Simulation summary

| formula | symmetry | system | functional | remark | ⁶⁹Ga isotropic hyperfine coupling [MHz] | b(⁶⁹Ga) (axial hf term, A∥ = a + 2b) [MHz] |
|---|---|---|---|---|---|---|
| β-Ga2O3 | C2/m | hydrogen-zinc pair (H_i–Zn_Ga), charge +1, spin 1/2, on the Ga site with 4 O at a mean 1.84 Å, about C1 symmetry, nucleus: Ga with 4 O at 1.81 to 1.91 Å, 1.91 Å from the atom with the most spin | HSE06 | the isotropic part lacks core polarization | -65.2 | -1.01 |
| wurtzite GaN | P63mc | interstitial Rh, charge +2, spin 1/2, about Cs symmetry, nucleus: Ga with 4 N at 1.94 Å, 4.19 Å from the atom with the most spin | PBEsol on HSE06 geometries | the isotropic part lacks core polarization | 191 | 14.1 |
| zinc blende GaAs | F-43m | platinum atom occupying a gallium lattice site, charge 0, spin 3/2, about Td symmetry, nucleus: Ga with 4 As at 2.45 to 2.46 Å, 8.01 Å from the atom with the most spin, mean of 12 alike | r2SCAN on HSE06 geometries | the ground state is unsure; the isotropic part lacks core polarization; in a test radical the isotropic part was over 25% off the all-electron value | 6.33 | 0.66 |